Simulation summary

We ran rev-vdW-DF2 on CpH adsorbed on Rh(100) and found that its shortest bond from adsorbate C to surface Rh is 2.12 Å, its shortest bond from adsorbate H to surface Rh is 1.89 Å, its longest C-C bond length within the adsorbate is 1.52 Å and its C-H bond length within the adsorbate is 1.15 Å.
When C$_2$H$_4$ on the Al/Rh-terminated (110) surface of RhAl at an initial Al(CH$_3$) coverage of 4.0 nm⁻² (1.01 nm² cell) is calculated with rev-vdW-DF2 (remark: the layer rearranges into a lower form than its reference), the shortest bond from adsorbate C to surface Rh is 2.22 Å, the C-H bond length within the adsorbate is 1.09 Å and the C-C bond length within the adsorbate is 1.41 Å.